Compound, Method, Remark, Result
BaSn0.25Ti0.75O3/Ba0.5Sr0.5TiO3 on BaSn0.25Ti0.75O3(001), a dielectric-dependent hybrid + spin-orbit coupling, this method failed a lab check: barrier for electrons, conduction-band edge of Ba0.5Sr0.5TiO3 above that of BaSn0.25Ti0.75O3 0.0119 eV
"interface of AlP with GaAs, (001) orientation, at the in-plane lattice constant of GaAs", HSE06 + spin-orbit coupling, -, conduction-band edge of GaAs above that of AlP 0.337 eV; valence-band edge of AlP above that of GaAs -0.919 eV; calculated band gap Eg of AlP 1.89 eV; calculated band gap Eg of GaAs 1.30 eV
"interface of Si1−xGex (x = 0.5) with Si1−xSnx (x = 0.09375), (001) orientation, at the in-plane lattice constant of Si0.90625Sn0.09375", HSE06 + spin-orbit coupling, -, conduction-band edge of Si0.90625Sn0.09375 above that of Si0.5Ge0.5 -0.252 eV; valence-band edge of Si0.5Ge0.5 above that of Si0.90625Sn0.09375 0.131 eV; calculated band gap Eg of Si0.5Ge0.5 0.974 eV
"interface of ZnS1−xTex (x = 0.6875) with Hg0.125Cd0.875S0.9375Se0.0625, (001) orientation, at the in-plane lattice constant of GaAs", HSE06 + spin-orbit coupling, -, conduction-band edge of Hg0.125Cd0.875S0.9375Se0.0625 above that of ZnS0.3125Te0.6875 -1.29 eV; valence-band edge of ZnS0.3125Te0.6875 above that of Hg0.125Cd0.875S0.9375Se0.0625 1.32 eV; calculated band gap Eg of ZnS0.3125Te0.6875 1.68 eV; calculated band gap Eg of Hg0.125Cd0.875S0.9375Se0.0625 1.71 eV
"interface of In0.0625Al0.4375Ga0.5N with GaN, (0001) orientation, at the in-plane lattice constant of GaN", HSE06 + spin-orbit coupling, -, conduction-band edge of GaN above that of In0.0625Al0.4375Ga0.5N -0.318 eV; calculated band gap Eg of In0.0625Al0.4375Ga0.5N 3.83 eV; calculated band gap Eg of GaN 3.22 eV
"interface of Cd0.125Mg0.875Se0.1875Te0.8125 with CdSe1−xTex (x = 0.5625), (001) orientation, at the in-plane lattice constant of MgSe0.1875Te0.8125", HSE06 + spin-orbit coupling, -, conduction-band edge of CdSe0.4375Te0.5625 above that of Cd0.125Mg0.875Se0.1875Te0.8125 -1.10 eV; valence-band edge of Cd0.125Mg0.875Se0.1875Te0.8125 above that of CdSe0.4375Te0.5625 -0.400 eV; calculated band gap Eg of Cd0.125Mg0.875Se0.1875Te0.8125 2.66 eV; calculated band gap Eg of CdSe0.4375Te0.5625 1.16 eV
"interface of PbZrxTi1−xO3 (x = 0.25) with SrSnO3, (001) orientation, at the in-plane lattice constant of SrSnO3", a dielectric-dependent hybrid + spin-orbit coupling, this method failed a lab check: barrier for electrons, conduction-band edge of SrSnO3 above that of PbZr0.25Ti0.75O3 0.225 eV
"interface of InxGa1−xAs (x = 0.4375) with In0.4375Al0.5Ga0.0625As0.25P0.75, (001) orientation, at the in-plane lattice constant of In0.375Al0.625As", HSE06 + spin-orbit coupling, -, conduction-band edge of In0.4375Al0.5Ga0.0625As0.25P0.75 above that of In0.4375Ga0.5625As 0.592 eV; valence-band edge of In0.4375Ga0.5625As above that of In0.4375Al0.5Ga0.0625As0.25P0.75 0.534 eV; calculated band gap Eg of In0.4375Ga0.5625As 0.719 eV; calculated band gap Eg of In0.4375Al0.5Ga0.0625As0.25P0.75 1.84 eV
"interface of GaAs1−xSbx (x = 0.9375) with InxGa1−xAs (x = 0.625), (001) orientation, at the in-plane lattice constant of InP", HSE06 + spin-orbit coupling, -, conduction-band edge of In0.625Ga0.375As above that of GaAs0.0625Sb0.9375 -0.902 eV; valence-band edge of GaAs0.0625Sb0.9375 above that of In0.625Ga0.375As 0.750 eV; calculated band gap Eg of GaAs0.0625Sb0.9375 0.688 eV; calculated band gap Eg of In0.625Ga0.375As 0.536 eV
β-Al0.25In0.25Ga1.5O3/β-Al0.25Ga1.75O3 on β-Al0.25Ga1.75O3(−201), a dielectric-dependent hybrid + spin-orbit coupling, -, conduction-band edge of β-Al0.25Ga1.75O3 above that of β-Al0.25In0.25Ga1.5O3 0.109 eV; calculated band gap Eg of β-Al0.25In0.25Ga1.5O3 5.08 eV; calculated band gap Eg of β-Al0.25Ga1.75O3 5.31 eV
"interface of InxGa1−xAs (x = 0.5625) with In0.4375Al0.4375Ga0.125As0.8125Sb0.1875, (001) orientation, at the in-plane lattice constant of InP", HSE06 + spin-orbit coupling, -, conduction-band edge of In0.4375Al0.4375Ga0.125As0.8125Sb0.1875 above that of In0.5625Ga0.4375As 0.525 eV; valence-band edge of In0.5625Ga0.4375As above that of In0.4375Al0.4375Ga0.125As0.8125Sb0.1875 0.0203 eV; calculated band gap Eg of In0.5625Ga0.4375As 0.601 eV; calculated band gap Eg of In0.4375Al0.4375Ga0.125As0.8125Sb0.1875 1.15 eV
In0.1875Ga0.8125Sb/AlSb on In0.25Al0.75Sb(001), HSE06 + spin-orbit coupling, -, conduction-band edge of AlSb above that of In0.1875Ga0.8125Sb 0.674 eV; valence-band edge of In0.1875Ga0.8125Sb above that of AlSb 0.465 eV; calculated band gap Eg of In0.1875Ga0.8125Sb 0.232 eV; calculated band gap Eg of AlSb 1.37 eV